Computed values

When an interstitial Ni atom ($\mathrm{Ni_{i}}$) in wurtzite AlN [P6$_{3}$mc, no. 186] (charge state +2, 2 unpaired electrons, free-carrier scattering neglected, defect concentration 1 × 10²⁰ cm⁻³) is calculated with HSE06 (partly with r²SCAN force constants) + T-matrix and Boltzmann transport (remark: the same calculation in r2SCAN missed its lab check on dopants that give free carriers; the defect's scattering is probably a little low; leaves out scattering by the defect's spin or reorientation), the phonon thermal conductivity normal to the c-axis at 300 K is 157 W m-1 K-1 and the lattice thermal conductivity along the c axis at 300 K is 146 W m-1 K-1.
When the reaction HF(g) → HF(surface, split or whole) on initially bare β-Si3N4(10-10), after adsorbing 6.8 HF per nm² (1.32 nm² cell) is calculated with r²SCAN+rVV10 (remark: not checked against measurements; a rebuilt layer, which a real surface needn't reach), the average ΔE of reaction over the coverage range from zero to the present coverage is -3.46 eV and the mean energy of reaction for raising the coverage from 4.5 per nm² to this value is -0.99 eV.
We ran PBEsol on the band of the bend of OH bonded to two Hf (the lower in wavenumber of 2 such; one mode per cell) at the reacting site after the step O-H* + O-HfCl3* → (O)2HfCl2* + HCl (earlier: HfCl4 binds at O-H and loses Cl as HCl) on hydroxylated monoclinic HfO2(-111), with 2.3 terminal OH and 2.3 bridging OH per nm² (1.3 nm² cell) (remark: such values missed their lab check in r2SCAN+rVV10; the product may have lower forms) and found that its vibrational frequency in the harmonic approximation is 1000 cm-1.
We ran PBE0-D3(BJ) on r²SCAN+rVV10 geometries on the reaction Si-CH3 + HCl → Si-Cl + CH4 of one molecule with one Si-CH3 bond in methylated silica glass (SiCOH) with equal numbers of methyl groups and Si atoms (simulation cell Si$_{22}$C$_{22}$O$_{33}$H$_{66}$) (minimum from a search over such bonds) (remark: barely checked against measurements; the glass is a bond-switching model; probably about 0.2 eV too low, to judge by coupled cluster on molecules) and found that its ΔE‡ (relative to the separated gas molecule and glass) is 1.25 eV.
We ran RPBE on rescaled r²SCAN geometries on H trapped at a vacancy in W [Im-3m] (vacancies in equilibrium, under 1 bar of H2, if no compound forms) (remark: not checked against measurements; it has a very soft mode at the vacancy, so its vibrations are rough) and found that its log10 of the hydrogen solubility (atoms per host atom) at 100 °C is -43.2, its log10 of the hydrogen solubility (atoms per host atom) at 400 °C is -24.8 and its log10 of the hydrogen solubility (atoms per host atom) at 800 °C is -16.2.
When a C atom (bonded to H, 2 C and Mo, and to 2 Mo of the surface) of intact adsorbed Mo(C6H6)2 on clean Mo(110) surface (adsorbate coverage of 0.89 per nm²) is calculated with r²SCAN+rVV10 (remark: partly dissociated, with a bond stretched by over 18%; at best metastable, as a reacted form is lower), the Δz above the uppermost heavy atom of the adsorbate-free surface is 1.9 Å.
We ran CCSD(T)//PBE0-D3(BJ) on the gas-phase reaction ZnCl(NHiPr) → ZnHCl + HN=CMe2 (remark: not checked against measurements) and found that its ΔH^‡(298 K), single step is 159.1 kJ mol⁻¹.
When the reaction Ta(CH3O)* → Ta* + CH3O* on Al-terminated Al3Ta(110) is calculated with harmonic transition-state theory on r²SCAN+rVV10//rev-vdW-DF2 (remark: the same calculation in rev-vdW-DF2 missed its lab check on barriers), the log10 of the forward rate coefficient in s⁻¹ at 200 °C is -1.4, the log10 of the forward rate coefficient in s⁻¹ at 300 °C is 0.9, the log10 of the forward rate coefficient in s⁻¹ at 400 °C is 2.5 and the log10 of the site-normalized backward rate constant in s⁻¹ at unit coverages, 300 °C is 8.6.
We ran ωB97X-D3(BJ) on gaseous Si(NMe2)2(NEtMe)⁺ (singlet, cation of: bis(dimethylamido)(ethylmethylamido)silicon) and found that its zero point energy (ZPE) is 7.689 eV.
We ran optB88-vdW//r²SCAN+rVV10 on the reaction O-H* + Ti(NMe2)4 → O-Ti(NMe2)3* + HNMe2 (Ti(NMe2)4 = tetrakis(dimethylamido)titanium) at a full inhibitor layer of butanethiol (bound by BuSH + OH* → C4H9S* + H2O; 2.7 per nm²) on a-TiO$_{2}$ with a surface OH coverage of 4.1 per nm² (slab cell with a surface area of 1.46 nm²) (remark: not checked against measurements; a surface atom is drawn up, over an unknown barrier; one patch of a glass that a learned potential made; the separated products may be too high) and found that its reaction energy to the fully separated products, referenced to the separated reactants is -0.84 eV.
When N$_{2}$O on clean MgO(100) (associative (non-dissociative) adsorption at 0.71 nm⁻²) is calculated with rev-vdW-DF2//r²SCAN+rVV10, the E$_{ad}$ (negative values indicate attraction to the surface) is -0.22 eV.
When the gas-phase dissociative electron attachment e⁻ + Mg(SH)2 → Mg(SH) + SH⁻ is calculated with ωB97M-V//ωB97X-D3(BJ) (remark: not checked against measurements), the 0 K thermochemical limit for the reaction is 1.35 eV.
We ran PBE0-D3(BJ) on the gas-phase reaction NbO(OMe)3 → NbO(OMe)2 + OMe and found that its initial-state Nb-O bond length for the ligand that is lost is 1.890 Å, its total Mayer-Wiberg bond order to the leaving ligand is 0.91, its relaxed stretching force constant of the bond being broken is 382 N/m, its Q$_{Bader}$(L), L = leaving ligand, reactant geometry is -0.58 e and its vertical electronic dissociation energy (unrelaxed fragments) is 466 kJ mol⁻¹.
When Cu on Hf's site in HfZrO4 [Pc] (polar orthorhombic phase, Hf and Zr in alternate (001) planes, charge 0, spin 3/2, about C1 symmetry, nucleus: O with 1 Cu at 2.01 Å, 1 Hf at 2.04 Å and 1 Zr at 2.16 Å, 2.01 Å from the atom with the most spin) is calculated with HSE06 (remark: a lower, rearranged state exists), the ¹⁷O principal hyperfine coupling constant (smallest in magnitude) is -9.73 MHz, the ¹⁷O principal hyperfine coupling constant (middle by magnitude) is -14.9 MHz, the largest-magnitude principal value of the ¹⁷O hyperfine tensor is -40.2 MHz and the A$_{iso}$^core(¹⁷O) is 9.48 MHz.
When gaseous SbCl2(NMe2) (name: dichloro(dimethylamido)antimony) is calculated with ωB97M-V//ωB97X-D3(BJ), the N 2p contribution to the orbital from which the electron is removed in vertical ionisation is 68 %, the H 1s contribution to the orbital from which the electron is removed in vertical ionisation is 16 %, the Cl 3p contribution to the orbital from which the electron is removed in vertical ionisation is 6 % and the √⟨r²⟩ of the orbital emptied upon vertical ionization is 1.6 Å.
When Si-O bond cleavage in SiH$_{3}$-OH by H$_{3}$PO$_{4}$ in aqueous solution (3 additional explicit water molecules, 1 M etchant, associative mechanism) is calculated with r²SCAN-D4/SMD//B3LYP-D4 (remark: this method missed its lab check; the change with temperature is unreliable), the common logarithm of the transition-state theory (TST) rate per bond per second in 1 molar etchant at 80 °C is 3.7 and the common logarithm of the transition-state theory (TST) rate per bond per second in 1 molar etchant at 160 °C is 3.7.
We ran r²SCAN-D4//PBE0-D3(BJ) on the gas-phase reaction [In(NCO)3]2 → 2 In(NCO)3 (remark: not checked against measurements) and found that its 298 K dissociation enthalpy is 173.6 kJ mol⁻¹.
When dissociative attachment of a free electron to an isolated CaS molecule producing Ca and S⁻ is calculated with PBE0-D3(BJ)//ωB97X-D3(BJ) (remark: not checked against measurements), the 0 K thermochemical limit for the reaction is 1.47 eV.
We ran transition-state theory on r²SCAN+rVV10 on the reaction O-H* + SiMe3(NMe2) → O-SiMe3* + HNMe2 (SiMe3(NMe2) = (dimethylamino)trimethylsilane) on a-Al$_{2}$O$_{3}$ with a surface OH coverage of 7.2 per nm² (lateral cell area 1.11 nm², under 10 Pa of gas) (remark: this method missed its lab check on sticking probabilities; a higher saddle may lie on the way; one patch of a glass that a learned potential made; the saddle may be that of another motion; the slab has a lower form) and found that its log10(net TOF / s⁻¹) at 150 °C, without competing reactions is 0.1, its log10(net TOF / s⁻¹) at 250 °C, without competing reactions is -0.5, its log10(net TOF / s⁻¹) at 350 °C, without competing reactions is -0.9 and its log10(net TOF / s⁻¹) at 450 °C, without competing reactions is -1.1.
We ran transition-state theory on rev-vdW-DF2//r²SCAN+rVV10 on the reaction [C2H2N3]* + Ru(tmm)(CO)3 → [C2H2N3]Ru(tmm)(CO)2* + CO (Ru(tmm)(CO)3 = tricarbonyl(trimethylenemethane)ruthenium) at a full inhibitor layer of 1,2,4-triazole (bound by triazole → C2H2N3* + ½ H2; 5.6 per nm²), less one molecule per cell, on bare TiN(100) (1.78 nm² cell, gas at 10 Pa) (remark: not checked against measurements; its electronic state is in doubt; with estimated vibrations) and found that its activation energy for reaction out of the adsorbed state from the Arrhenius equation at 250 °C is 1.42 eV, its log10 of the rate constant from the adsorbed state in s⁻¹ at 250 °C is -2.4, its lg(k$_{rev}$/s⁻¹), T = 250 °C is 8.0 and its log10 of the reaction probability per surface collision at 250 °C is -14.2.
We ran RPBE ΔSCF on r²SCAN+rVV10 geometries on an O atom (in C4O4W; bonded to C, and to Ru of the surface; O-C 1.22 Å, O-surface Ru 2.27 Å) of reacted W(CO)6 (split into C4O4W (on Al and Ru) and 2 × CO (on Ru)) on bare RuAl(110) (coverage 1.00 per nm²) (remark: its lab check passed, but had no case like this; other products may be lower) and found that its binding energy E$_{b}$ of the oxygen 1s level with respect to the Fermi energy after calibration to one experimental line is 531.02 eV.
We ran r²SCAN ΔSCF on a Ga atom (neighbours O at 1.81, 1.82, 1.85 and 1.89 Å; nearest metal Zn at 2.84 Å) in amorphous InGaZnO_x (In/Ga/Zn molar ratio 1/1/2) (defect-free, melt-quenched sample 2) (remark: not checked against measurements; a learned potential made the glass) and found that its Ga 2p core-level binding energy shift relative to the Ga average in the defect-free film is 0.10 eV.
When an interstitial W atom ($\mathrm{W_{i}}$) in hafnon (HfSiO$_{4}$) (minimum-energy geometry along the jump path) is calculated with r²SCAN (remark: the supercell may bias an open shell's anisotropy; not checked against measurements), the lowest diagonal component of the elastic dipole tensor in its principal axes, for charge state +2 and a Fermi level at the valence band edge (positive if it swells the crystal) is 14.1 eV, the intermediate principal component of the defect elastic dipole in charge state +2, Fermi energy at the valence-band maximum, positive for a defect that expands the host is 14.8 eV and the highest principal component of the elastic dipole tensor, P$_{max}$ (charge state +2, Fermi level at the valence band maximum, positive for expansion of the host) is 27.9 eV.
We ran r²SCAN on an O atom (neighbours Ga at 1.84 Å (which has 3 O), Ga at 1.84 Å (4 O), Zn at 1.98 Å (4 O); 2.98 Å from the defect) at an O vacancy (charge +1; the missing O was bonded to 1 Ga and 2 Zn; nearest metals Ga at 1.7 Å, Zn at 2.0 Å, Zn at 2.1 Å, Zn at 2.9 Å and Zn at 3.8 Å) in amorphous ternary oxide containing gallium and zinc in a mole ratio of 1 to 1 (remark: not checked against measurements; a learned potential made the glass; this form is never the stable one in HSE06) and found that its ¹⁷O isotropic hyperfine coupling constant is -52.2 MHz, its smallest-magnitude ¹⁷O A-tensor principal component is -40.7 MHz, its ¹⁷O hyperfine principal value (intermediate in magnitude) is -41.2 MHz and its largest-magnitude principal value of the ¹⁷O hyperfine tensor is -74.6 MHz.